DFT results

compound	case	functional	remark	result
CH3 adsorbed on the (10-11) facet of Ni2Al3 with Al as the terminating layer	-	optB88-vdW//rev-vdW-DF2	the same calculation in rev-vdW-DF2 missed its lab check on binding energies	harmonic Gibbs free energy of adsorption at 10 Pa and 200 °C -1.47 eV; harmonic Gibbs free energy of adsorption at 10 Pa and 300 °C -1.24 eV; harmonic Gibbs free energy of adsorption at 10 Pa and 400 °C -1.02 eV
CF3CHCHC(CF3)O on the Al/Cu-terminated (101) facet of the θ phase of CuAl2	-	optB88-vdW//rev-vdW-DF2	the same calculation in rev-vdW-DF2 missed its lab check on binding energies; the surface itself rearranges	harmonic Gibbs free energy of adsorption at 10 Pa and 200 °C -0.94 eV; harmonic Gibbs free energy of adsorption at 10 Pa and 300 °C -0.63 eV; harmonic Gibbs free energy of adsorption at 10 Pa and 400 °C -0.33 eV
Al(EtCp) adsorbed on Al-terminated NiAl(100)	-	rev-vdW-DF2	this method missed its lab check on binding energies; an adsorbate's ring lies on the surface, and has nearly left its metal	harmonic Gibbs free energy of adsorption at 10 Pa and 200 °C -1.18 eV; harmonic Gibbs free energy of adsorption at 10 Pa and 300 °C -0.86 eV; harmonic Gibbs free energy of adsorption at 10 Pa and 400 °C -0.55 eV
SiBrI3 on the Si-terminated C49-TiSi2(021) surface (a < c < b)	-	rev-vdW-DF2	this method missed its lab check on binding energies; some starts fell apart, so it may be short-lived	harmonic Gibbs free energy of adsorption at 10 Pa and 200 °C 0.75 eV; harmonic Gibbs free energy of adsorption at 10 Pa and 300 °C 1.03 eV; harmonic Gibbs free energy of adsorption at 10 Pa and 400 °C 1.29 eV
cyclo[CH(SiCl3)CHCHCHCH] on the Mo/Si-terminated tetragonal MoSi2(110) surface	-	optB88-vdW//rev-vdW-DF2	the same calculation in rev-vdW-DF2 missed its lab check on binding energies; some starts fell apart, so it may be short-lived	harmonic Gibbs free energy of adsorption at 10 Pa and 200 °C -0.25 eV; harmonic Gibbs free energy of adsorption at 10 Pa and 300 °C 0.06 eV; harmonic Gibbs free energy of adsorption at 10 Pa and 400 °C 0.37 eV
iPr-dad adsorbed on Ni/Si-terminated NiSi(010) (axes b < a < c)	iPr-dad: 1,4-diisopropyl-1,4-diazabutadiene	r2SCAN+rVV10//rev-vdW-DF2	the same calculation in rev-vdW-DF2 missed its lab check on binding energies	harmonic Gibbs free energy of adsorption at 10 Pa and 200 °C -2.16 eV; harmonic Gibbs free energy of adsorption at 10 Pa and 300 °C -1.84 eV; harmonic Gibbs free energy of adsorption at 10 Pa and 400 °C -1.52 eV
HF on Ir(100)	-	r2SCAN+rVV10//rev-vdW-DF2	the same calculation in rev-vdW-DF2 missed its lab check on binding energies	harmonic Gibbs free energy of adsorption at 10 Pa and 200 °C 0.57 eV; harmonic Gibbs free energy of adsorption at 10 Pa and 300 °C 0.74 eV; harmonic Gibbs free energy of adsorption at 10 Pa and 400 °C 0.90 eV
CH3CH(CH3)CH3 adsorbed on η2-CuAl(001) terminated by Al and Cu (axes b < c < a)	-	optB88-vdW//rev-vdW-DF2	the same calculation in rev-vdW-DF2 missed its lab check on binding energies	harmonic Gibbs free energy of adsorption at 10 Pa and 200 °C 0.60 eV; harmonic Gibbs free energy of adsorption at 10 Pa and 300 °C 0.82 eV; harmonic Gibbs free energy of adsorption at 10 Pa and 400 °C 1.03 eV
Co(iPr-dad)2 adsorbed on Co/Si-terminated CoSi2(110)	iPr-dad: 1,4-diisopropyl-1,4-diazabutadiene	r2SCAN+rVV10//rev-vdW-DF2	the same calculation in rev-vdW-DF2 missed its lab check on binding energies	harmonic Gibbs free energy of adsorption at 10 Pa and 200 °C -0.07 eV; harmonic Gibbs free energy of adsorption at 10 Pa and 300 °C 0.27 eV; harmonic Gibbs free energy of adsorption at 10 Pa and 400 °C 0.60 eV
RuCl3 on Al/Ru-terminated RuAl(110)	-	rev-vdW-DF2	this method missed its lab check on binding energies; some starts fell apart, so it may be short-lived	harmonic Gibbs free energy of adsorption at 10 Pa and 200 °C -3.49 eV; harmonic Gibbs free energy of adsorption at 10 Pa and 300 °C -3.19 eV; harmonic Gibbs free energy of adsorption at 10 Pa and 400 °C -2.90 eV
C2H6 on the Al-terminated (110) surface of D0₂₃ ZrAl3	-	optB88-vdW//rev-vdW-DF2	the same calculation in rev-vdW-DF2 missed its lab check on binding energies	harmonic Gibbs free energy of adsorption at 10 Pa and 200 °C 0.67 eV; harmonic Gibbs free energy of adsorption at 10 Pa and 300 °C 0.85 eV; harmonic Gibbs free energy of adsorption at 10 Pa and 400 °C 1.02 eV
PtF6 on Pt(111)	-	rev-vdW-DF2	this method missed its lab check on binding energies	harmonic Gibbs free energy of adsorption at 10 Pa and 200 °C -1.92 eV; harmonic Gibbs free energy of adsorption at 10 Pa and 300 °C -1.66 eV; harmonic Gibbs free energy of adsorption at 10 Pa and 400 °C -1.40 eV
Al(C2H5)2I adsorbed on Al/Sc-terminated Al3Sc(111)	-	rev-vdW-DF2	this method missed its lab check on binding energies; an adsorbate has partly split; some starts fell apart, so it may be short-lived	harmonic Gibbs free energy of adsorption at 10 Pa and 400 °C -0.09 eV